At the r2SCAN level, RhNi2Zr5 [P-4m2] shows a ΔE_f of -0.24 eV atom⁻¹.

At the PET-OMat-S (machine-learned potential) level, SrPb4Te2Se3 [Cm] shows a ΔE_f of -0.77 eV atom⁻¹.

At the rev-vdW-DF2 level, SnMgSi2O6 [R-3] (R3 order with 25% unlike pairs) shows a ΔE_f of -2.62 eV atom⁻¹.

According to r2SCAN+SOC, Pb2In6Ba [P4/mmm] has a ΔE_f of -0.19 eV atom⁻¹.